{"compound": "reaction acac* → CH3C(CH)O* + CH3CO* on Ru(10-15)", "system": "acac: acetylacetonate", "method": "r²SCAN+rVV10//rev-vdW-DF2", "remark": "the same calculation in rev-vdW-DF2 missed its lab check", "energy barrier for the surface reaction from the adsorbed initial state [eV]": 0.73}
{"compound": "dissociation of CH₃CH₂CH* into CH₃CH₂C* and H* on Si-terminated hexagonal MoSi₂(101̄1)", "method": "rev-vdW-DF2", "remark": "this method missed its lab check", "energy barrier for the surface reaction from the adsorbed initial state [eV]": 0.78}
{"compound": "bond scission of adsorbed COH that gives CO* and H* on iridium (111)", "method": "rev-vdW-DF2", "remark": "this method missed its lab check", "energy barrier for the surface reaction from the adsorbed initial state [eV]": 1.08}
{"compound": "surface reaction Si(CH₃)₂(OC(CH₃)(CHC(CH₃)(O)))(ads) → acac(ads) + Si(CH₃)₂(ads) on Mo(110)", "system": "acac: acetylacetonate", "method": "r²SCAN+rVV10//rev-vdW-DF2", "remark": "the same calculation in rev-vdW-DF2 missed its lab check", "energy barrier for the surface reaction from the adsorbed initial state [eV]": 0.15}
{"compound": "elementary step SiHBr₃* → SiBr₃* + H* over the silicon-terminated (021) facet of C49-phase TiSi₂ (axis convention a < c < b)", "method": "RPBE//rev-vdW-DF2", "remark": "the reactant is unbound in this method, so this means little", "energy barrier for the surface reaction from the adsorbed initial state [eV]": 0.42}
{"compound": "the reaction C2H4* → CH2CH* + H* on Al/Co-terminated CoAl(110)", "method": "optB88-vdW//rev-vdW-DF2", "remark": "the same calculation in rev-vdW-DF2 missed its lab check", "energy barrier for the surface reaction from the adsorbed initial state [eV]": 0.34, "saddle-point energy with respect to the gaseous reactant [eV]": -0.91}
{"compound": "the reaction Rh(PF3)2* → Rh(PF3)* + PF3* on Rh(211)", "method": "r²SCAN+rVV10//rev-vdW-DF2", "remark": "the same calculation in rev-vdW-DF2 missed its lab check; the saddle is mainly another motion than the bond's breaking; the slab's lower magnetic state isn't used", "energy barrier for the surface reaction from the adsorbed initial state [eV]": 0.08}
{"compound": "reaction AlH(Me-amd)* → Al(Me-amd)* + H* on Al-terminated RuAl(100)", "system": "Me-amd: N,N'-dimethylacetamidinate", "method": "rev-vdW-DF2", "remark": "this method missed its lab check", "energy barrier for the surface reaction from the adsorbed initial state [eV]": 0.95}
{"compound": "bond scission of adsorbed SiF₃CH₃ that gives SiF₂CH₃* and F* on tungsten (110)", "method": "rev-vdW-DF2", "remark": "this method missed its lab check; DFT didn't follow the whole path", "energy barrier for the surface reaction from the adsorbed initial state [eV]": 0.31, "saddle-point energy with respect to the gaseous reactant [eV]": 0.01}
{"compound": "NiCl₂* → NiCl* + Cl* on Al/Ni-terminated NiAl(110)", "method": "RPBE//rev-vdW-DF2", "energy barrier for the surface reaction from the adsorbed initial state [eV]": 0.37, "saddle-point energy with respect to the gaseous reactant [eV]": -1.63}
{"compound": "dissociation step *AlH(CH₃) → *AlH + *CH₃ on the (111) facet of Al₃Sc terminated by both Al and Sc", "method": "RPBE//rev-vdW-DF2", "energy barrier for the surface reaction from the adsorbed initial state [eV]": 1.42}
{"compound": "reaction Mo((CH3)3CN)2(N(CH3)2)2(NH2)* → Mo((CH3)3CN)2(N(CH3)2)(NH2)* + N(CH3)2* on Mo/N-terminated β-Mo2N(001)", "method": "r²SCAN+rVV10//rev-vdW-DF2", "remark": "the same calculation in rev-vdW-DF2 missed its lab check", "energy barrier for the surface reaction from the adsorbed initial state [eV]": 0.21}